When wurtzite GaN(10-10) surface (5.6 Å thick layer) is calculated with MACE-MPA-0 (machine-learned potential), the specific surface energy is 1.4 J/m². We ran WC on NiAs-type PdTe(11-20) surface (10.5 Å thick layer) (remark: doubtful: it includes the strain energy of another functional's geometry) and found that its specific surface energy is 0.6 J/m². When eta2-AlCu(100) surface (8.9 Å thick layer) is calculated with DFT-r2SCAN, the specific surface energy is 1.5 J/m². When TiGe2O6(001) surface in C2 (5.9 Å thick layer) is calculated with MS2 (remark: doubtful: it includes the strain energy of another functional's geometry), the specific surface energy is 1.6 J/m².